Calculated properties

## a-HfO₂, initial OH density 6.7 nm⁻², OH → Cl exchange 0.8 nm⁻², 1.20 nm² cell
HSE06//r2SCAN+rVV10 results
remark: one patch of a glass that a learned potential made
valence band maximum of the slab's upper half relative to vacuum: -7.00 eV
lowest unoccupied eigenvalue of the upper half of the slab, aligned to the vacuum level: -1.60 eV